Computed values

When Zr2RhSi (Amm2, #38) is calculated with DFT (r2SCAN), the colour parameter L* is 80, the colour parameter a* is -2, the colour coordinate b* is 6 and the CIELAB chroma is 7. We ran r2SCAN+rVV10 on Ba2GaSbAs (P2_1/m, #11) and found that its bulk modulus B is 28 GPa. When LaPd2ZnAl (I-4m2, #119) is calculated with DFT (r2SCAN), the unscreened Drude plasma energy is 5.34 eV, the unscreened plasma energy (minimum over polarisation directions) is 3.79 eV, the lowest plasmon energy ħω_pl is 12.27 eV, the plasmonic quality factor −ε1/ε2 at 633 nm is 0.98, the solar absorptance of an opaque sample is 31 % and the luminous transmittance T_lum for a 10 nm thin film is 38 %. When InGa2Se4 (P-42m) is calculated with r2SCAN+rVV10, the reflectance (λ = 450 nm) is 24 %, the reflectance (λ = 550 nm) is 15 %, the reflectance (λ = 633 nm) is 9 % and the reflectance (λ = 650 nm) is 9 %. We ran DFT (r2SCAN) on Co3ZnIn2 (P4/mmm, #123) and found that its net spin moment is 0.0 Bohr magnetons per atom. When C11H15Cl6NO3 (P2_1, #4) is calculated with r2SCAN+rVV10, the average Bader charge of C is 0.40 e, the average Bader charge of H is 0.12 e, the average Bader charge of O is -1.25 e, the average Bader charge of N is -1.29 e and the average Bader charge of Cl is -0.19 e. When La5Au2Ge2 (Cmce) is calculated with DFT (r2SCAN), the lanthanum 5d occupation number per atom is 2.1, the mean energy of the filled lanthanum 5d states measured from the Fermi level is -1.82 eV, the lanthanum 4f occupation number per atom is 0.2, the mean energy of the filled lanthanum 4f states measured from the Fermi level is -1.57 eV, the gold 5d occupation number per atom is 9.5 and the mean energy of the filled gold 5d states measured from the Fermi level is -4.96 eV. When RuSiP3O11 (R-3c, #167) is calculated with DFT (r2SCAN), the ⟨V_Bader⟩(Ru) is 12.1 Å3, the ⟨V_Bader⟩(Si) is 2.7 Å3, the ⟨V_Bader⟩(P) is 2.8 Å3 and the ⟨V_Bader⟩(O) is 15.4 Å3. We ran DFT (r2SCAN) on TiNb2In (P4/mmm) and found that its ε′(633 nm) is -0.38 and its imaginary part of the dielectric function at 633 nm is 26. When BaYNiO4 (I4mm, #107) is calculated with hybrid DFT (HSE06), the max abs(m) in Ni atomic spheres is 1.18 μB. We ran hybrid DFT (HSE06) on Pb4InSb3O13 (R3m, #160) and found that its calculated minimum direct band gap is 2.70 eV, its calculated Eg (with SOC) is 2.25 eV and its calculated Eg^dir (with SOC) is 2.58 eV. We ran DFT (r2SCAN) on Hf2RhPt5 (Pbam) and found that its ε′(633 nm) is 11 and its imaginary part of the dielectric function at 633 nm is 30.